{"formula": "NbMo4", "sg": "Fmmm", "xc": "PET-MAD-S 1.6 (machine-learned potential)", "wavenumber of the lowest-lying optical phonon at the Brillouin zone centre (negative if imaginary) [cm-1]": 82.45}
{"formula": "Rb₂NiTe₂ (rubidium nickel telluride)", "sg": "No. 71", "case": "-2% [010] uniaxial strain", "xc": "PBE", "wavenumber of the lowest-lying optical phonon at the Brillouin zone centre (negative if imaginary) [cm-1]": 43.13}
{"formula": "AgMoO₃ (silver molybdenum oxide)", "sg": "No. 221", "xc": "MACE-MPA-0 (machine-learned potential)", "wavenumber of the lowest-lying optical phonon at the Brillouin zone centre (negative if imaginary) [cm-1]": 75.86}
{"formula": "ordered AlAs₀.₅Sb₀.₅", "sg": "No. 160", "case": "(11-20)-plane biaxial strain: +2%", "xc": "PBE", "wavenumber of the lowest-lying optical phonon at the Brillouin zone centre (negative if imaginary) [cm-1]": 62.16}
{"formula": "RbSnBr3", "sg": "Pm-3m", "case": "+1% biaxial strain in the (111) plane", "xc": "PBE", "wavenumber of the lowest-lying optical phonon at the Brillouin zone centre (negative if imaginary) [cm-1]": -33.45}
{"formula": "ScPtSb", "sg": "F-43m", "case": "on the lattice of ScNiSb", "xc": "PBE", "wavenumber of the lowest-lying optical phonon at the Brillouin zone centre (negative if imaginary) [cm-1]": 193.7}
{"formula": "Ga₂AlP₂Sb", "sg": "No. 44", "xc": "PBEsol", "wavenumber of the lowest-lying optical phonon at the Brillouin zone centre (negative if imaginary) [cm-1]": 65.19}
{"formula": "hexagonal Y₂O₃", "sg": "No. 164", "xc": "PBEsol", "wavenumber of the lowest-lying optical phonon at the Brillouin zone centre (negative if imaginary) [cm-1]": 140.1}
{"formula": "ordered Cd₀.₅Zn₀.₅Te", "sg": "No. 156", "case": "(0001)-plane biaxial strain: +0.75%", "xc": "CHGNet 0.3.0 (machine-learned potential)", "wavenumber of the lowest-lying optical phonon at the Brillouin zone centre (negative if imaginary) [cm-1]": 17.07}
{"formula": "Th₃Ge₂ (thorium germanide)", "sg": "No. 127", "case": "(001)-plane biaxial strain: -1.5%", "xc": "PET-OMat-S (machine-learned potential)", "wavenumber of the lowest-lying optical phonon at the Brillouin zone centre (negative if imaginary) [cm-1]": 58.19}
{"formula": "CdZnSiO₄", "sg": "No. 74", "xc": "MACE-MPA-0 (machine-learned potential)", "wavenumber of the lowest-lying optical phonon at the Brillouin zone centre (negative if imaginary) [cm-1]": -55.62}
{"formula": "FeSe", "sg": "P4/nmm", "case": "+3% uniaxial strain along [110]", "xc": "optB88-vdW", "remark": "doubtful", "wavenumber of the lowest-lying optical phonon at the Brillouin zone centre (negative if imaginary) [cm-1]": 143.7}
{"formula": "Li₂SrTa₂Se₇ (lithium strontium tantalum selenide)", "sg": "No. 139", "xc": "MACE-MPA-0 (machine-learned potential)", "wavenumber of the lowest-lying optical phonon at the Brillouin zone centre (negative if imaginary) [cm-1]": -71.50}
{"formula": "I-AuBr", "sg": "No. 141", "xc": "PBE+D3(BJ)", "wavenumber of the lowest-lying optical phonon at the Brillouin zone centre (negative if imaginary) [cm-1]": 13.79, "one-third of the trace of the high-frequency dielectric tensor": 5.659}
{"formula": "YOCl", "sg": "No. 129", "xc": "LDA", "wavenumber of the lowest-lying optical phonon at the Brillouin zone centre (negative if imaginary) [cm-1]": 109.6, "one-third of the trace of the high-frequency dielectric tensor": 4.511, "mean long-wavelength refractive index": 2.124, "double refraction (n_e − n_o)": -0.057}
{"formula": "Ga₂AlSb₃ (gallium aluminum antimonide)", "sg": "No. 156", "xc": "PET-MAD-S 1.6 (machine-learned potential)", "wavenumber of the lowest-lying optical phonon at the Brillouin zone centre (negative if imaginary) [cm-1]": 29.19}